Crystal & System & Functional & Remark & Result \\
\hline
clean Mo(110) & Cl atom (bonded to Si, and to Mo of the surface; one of 2 alike) of intact adsorbed SiCl2, coverage 0.89 per nm² & RPBE ΔSCF on r2SCAN+rVV10 geometries & its lab check passed, but had no case like this; at best metastable, as a reacted form is lower & Cl 2p3/2 binding energy (referenced to the Fermi level, calibrated to one measured line) 198.92 eV \\
bare wurtzite ZnO(10-10) & Cl atom (bonded to 2 Zn of the surface) of reacted HCl (split into Cl (on Zn) and H (on O)), coverage 0.75 per nm² & HSE06 ΔSCF on r2SCAN+rVV10 geometries & its lab check passed, but had no case like this; other products may be lower & Cl 2p3/2 binding energy (referenced to the vacuum level of the adsorbate-free surface, calibrated to one measured line) 203.74 eV \\
α-Al$_{2}$O$_{3}$(0001) chlorinated to 5.1 terminal Cl and 5.1 bridging OH per nm² & surface Cl atom (bonded to Al, and to Hf of the adsorbate; accepting an H bond from O; 0.2 Å below the adsorbate-free surface's top heavy atom) beside the adsorbed product of the step O-H* + Hf(NEtMe)4 → O-Hf(NEtMe)3* + HNEtMe, coverage 0.73 per nm² & PBEsol ΔSCF on r2SCAN+rVV10 geometries & its lab check passed, but had no case like this; the product may have lower forms & Cl 2p3/2 binding energy (referenced to the vacuum level of the adsorbate-free surface, calibrated to one measured line) 205.48 eV \\
hydroxylated (001) surface of anatase TiO$_{2}$ with 4.7 terminal OH groups per nm² & Cl atom (bonded to Si, and to Ti of the surface; one of 2 alike) of intact adsorbed SiHCl3, coverage 0.78 per nm² & r2SCAN ΔSCF on r2SCAN+rVV10 geometries & its lab check passed, but had no case like this; the real surface's full reconstruction is left out & Cl 2p3/2 binding energy (referenced to the vacuum level of the adsorbate-free surface, calibrated to one measured line) 204.60 eV \\
clean W(110) & Cl atom (bonded to 3 W of the surface; one of 3 alike) of reacted WOCl4 (split into ClOW (on W) and 3 × Cl (on W)), coverage 0.88 per nm² & PBEsol ΔSCF on r2SCAN+rVV10 geometries & its lab check passed, but had no case like this; other products may be lower & Cl 2p3/2 binding energy (referenced to the Fermi level, calibrated to one measured line) 199.61 eV \\
Si(100)-(2×1), with one F on each dimer atom & Cl atom (bonded to Al; Cl-Al 2.07 Å) of intact adsorbed AlCl3, coverage 0.85 per nm² & PBEsol ΔSCF on r2SCAN+rVV10 geometries & its lab check passed, but had no case like this; at best metastable, as a reacted form is lower & Cl 2p3/2 binding energy (referenced to the vacuum level of the adsorbate-free surface, calibrated to one measured line) 205.15 eV \\
θ-TaN(0001), with a full layer of NH in the places of the next N & Cl atom (in Cl3Ta; bonded to Ta; accepting an H bond from N; Cl-Ta 2.39 Å; one of 2 alike) of the adsorbed product of the step N-TaCl4* + H → N-TaCl3* + HCl (earlier: TaCl5 binds at N-H and loses Cl as HCl), coverage 1.12 per nm² & r2SCAN ΔSCF on r2SCAN+rVV10 geometries & its lab check passed, but had no case like this; an idealized termination; the program warned about the relaxation's electronic state; the slab is probably too thin, so it may be 0.4 eV off; the product may have lower forms & Cl 2p3/2 binding energy (referenced to the Fermi level, calibrated to one measured line) 197.94 eV \\
germanium (100) surface in the 2×1 reconstruction with one hydrogen atom bonded to each dimer atom & Cl atom (in ClFH; bonded to H and F) of reacted ClF3 (split into ClF (on H) and 2 × F (on Ge)), coverage 0.78 per nm² & r2SCAN ΔSCF on r2SCAN+rVV10 geometries & other products may be lower; less sure, as electrons probably drifted into a level that the hole pulls down & Cl 2p3/2 binding energy (referenced to the vacuum level of the adsorbate-free surface, calibrated to one measured line) 203.79 eV \\
clean Pd(111) & Cl atom (in Cl3Si; bonded to Si, and to Pd of the surface) of reacted SiCl4 (split into Cl3Si (on Pd) and Cl (on Pd)), coverage 0.95 per nm² & r2SCAN ΔSCF on r2SCAN+rVV10 geometries & its lab check passed, but had no case like this; other products may be lower & Cl 2p3/2 binding energy (referenced to the Fermi level, calibrated to one measured line) 198.22 eV \\
bare β-Si3N4(0001) & Cl atom (bonded to Si; Cl-Si 2.20 Å) of intact adsorbed Si2Cl6, coverage 0.67 per nm² & r2SCAN ΔSCF on r2SCAN+rVV10 geometries & its lab check passed, but had no case like this; the surface is metastable, as it has a lower form; partly dissociated, with a bond stretched by over 18%; at best metastable, as a reacted form is lower & Cl 2p3/2 binding energy (referenced to the vacuum level of the adsorbate-free surface, calibrated to one measured line) 203.65 eV \\
hydroxyl-covered MgO(111) bearing 13.1 bridge-bonded OH per nm² & Cl atom (bonded to Mo; one of 2 alike) of intact adsorbed MoO2Cl2, coverage 1.09 per nm² & HSE06 ΔSCF on r2SCAN+rVV10 geometries & its lab check passed, but had no case like this; a bond of the surface opens; less sure, as electrons probably drifted into a level that the hole pulls down & Cl 2p3/2 binding energy (referenced to the vacuum level of the adsorbate-free surface, calibrated to one measured line) 201.79 eV \\